First-principles data

Within r2SCAN+rVV10 on rescaled rev-vdW-DF2 geometries, Br-substituted tetragonal WSi₂(112) (Si-terminated, one Si → Br, site depth 4.4 Å) (remark: the same calculation in rev-vdW-DF2 missed its lab check on pure metals) is found to have a substitution energy of Br for Si (Br referenced to gas-phase HBr minus ½ H₂, Si to solid Si) of 4.44 eV. Within r2SCAN-D4/SMD//B3LYP-D4, the aqueous cleavage of the Si-O bond of SiF3-OSi(OH)2F (a cluster model of SiO2) by HF (3 further explicit waters, etchant at 1 mol/L, associative path) (remark: this method missed its lab check) is found to have a complexation free energy at 25 °C (reactant complex minus separated reactants) of 9.3 kJ mol⁻¹, a G_rel of the Si–F bond-forming, H-transfer transition state TS1 (25 °C, zero at separated reactants) of 15.4 kJ mol⁻¹, a G_rel of the 1st intermediate (adduct, T = 25 °C, referenced to separated reactants) of -12.1 kJ mol⁻¹, a ΔG_TS2 (Si-O bond forming + H transfer, T = 25 °C, relative to the free reactants) of 4.7 kJ mol⁻¹, a ΔG of the second intermediate vs. separated reactants (adduct, 25 °C) of -1.7 kJ mol⁻¹ and a G_rel of the 3rd intermediate (adduct, T = 25 °C, zero at isolated reactants) of -6.9 kJ mol⁻¹.